{"compound": "Ga4AlIn3O12", "space_group": "R3", "method": "DFT (PBE)", "V/N [Å^3/atom]": 11.0}
{"compound": "TiTa2Co9", "space_group": "P3m1", "method": "SevenNet-0 (machine-learned potential)", "bulk modulus B [GPa]": 196}
{"compound": "Y3AlO6", "space_group": "Cm", "system": "(010)-oriented surface, 5.2-Å-thick slab", "method": "DFT (PBEsol)", "γ_surf [J/m²]": 1.00}
{"compound": "CuSc", "space_group": "Cmcm", "system": "(010)-oriented surface, 19.8-Å-thick slab", "method": "LDA (VWN)", "density of states within about 0.2 eV of the Fermi energy [states/eV per atom]": 0.904}
{"compound": "sodium yttrium tetrafluoride", "space_group": "R-3m", "system": "(11-20)-oriented surface, 3.9-Å-thick slab", "method": "DFT (PBEsol)", "ionization potential (IP) [eV]": 8.36}
{"compound": "rock-salt barium monoxide", "system": "(001)-oriented surface, 8.4-Å-thick slab", "experiment": "BaO (Fm-3m): electron affinity = 1 eV (single crystal, approximate value, optical)", "method": "r²SCAN+D3(BJ)", "electron affinity (EA) [eV]": 0.79}
{"compound": "AlBN2", "space_group": "P3m1", "method": "DFT (PBEsol)", "formation enthalpy [eV atom⁻¹]": -1.07}
{"compound": "MoCrAl", "space_group": "I4mm", "system": "(110)-oriented surface, 11.0-Å-thick slab", "method": "r2SCAN meta-GGA", "remark": "doubtful: it includes the strain energy of another functional's geometry", "γ_surf [J/m²]": 2.35}
{"compound": "TiMoS2Se2", "space_group": "P3m1", "system": "Ti_Mo[0], 24-atom simulation cell", "method": "PBE+D3(BJ)", "average outward displacement of the defect's nearest neighbors [angstrom]": -0.004, "maximum displacement of a host atom from its unrelaxed position [angstrom]": 0.020}
{"compound": "Ga3Al3As3Sb2P", "space_group": "P31m", "method": "DFT-LDA", "Vickers hardness HV from an empirical formula [GPa]": 6.131, "longitudinal sound velocity vl (polycrystalline) [km/s]": 5.173, "polycrystalline shear wave velocity [km/s]": 2.960, "Debye temperature from elastic constants [K]": 341.5}
{"compound": "gallium(III) phosphide", "space_group": "R-3m", "system": "F_i[0], 28-atom supercell, P-rich conditions", "method": "DFT-LDA", "remark": "doubtful: it includes the strain energy of another functional's geometry", "defect formation energy [eV]": -2.23}
{"compound": "MnNiAl2", "space_group": "P4/mmm", "system": "Mn_Ni[0], 32-atom simulation cell", "method": "DFT (PBEsol)", "density of states within about 0.4 eV of the Fermi energy [states/eV per atom]": 0.650, "spin polarization P close to the Fermi level [%]": -42.59, "net μ_spin per cell [Bohr magnetons]": 10.92, "max. atomic spin moment ms [Bohr magnetons]": 2.138}
{"compound": "ScTaO4", "space_group": "I41md", "method": "RPBE", "hole effective mass (harmonic mean over directions) [m_0]": 2.304}
{"compound": "lanthanum metal", "system": "(0001) film, ~9 Å thick, outermost La replaced by Sc", "method": "DFT (PBE)", "remark": "doubtful: the average over energy may be far from the value at the Fermi level itself, and can even change the other way", "density of states within about 0.2 eV of the Fermi energy [states/eV per atom]": 3.381}
{"compound": "Zr2N", "space_group": "P42/mnm", "system": "Nb substituting for Zr, 12.5% Nb", "method": "DFT (PBEsol)", "lattice parameter a [angstrom]": 5.334, "length of lattice vector c [angstrom]": 3.250, "⟨d⟩ from the doped site to its 3 NNs [angstrom]": 2.178, "lattice volume change on a per-atom basis [%]": -2.167}
{"compound": "zinc-blende aluminium arsenide", "space_group": "F-43m", "system": "(110)-oriented surface, 16.2-Å-thick slab", "experiment": "AlAs (F-43m): ionisation energy = 6 eV", "method": "LAK", "ionization potential (IP) [eV]": 5.68}